With r²SCAN, we obtain for the (211) surface plane of Be1 P4 Si2 Zn1 in I-4 a surface energy σ of 1.15 J m⁻².